DFT results

## O at the Σ9 (221)[1-10] symmetric tilt grain boundary in bcc W, interstitial, 1.11 solute atoms per nm²
r2SCAN results
closest O-W approach: 2.04 angstrom
oxygen solute charge by Bader partitioning: -1.28 e
expansion normal to the boundary relative to the clean boundary: 0.08 angstrom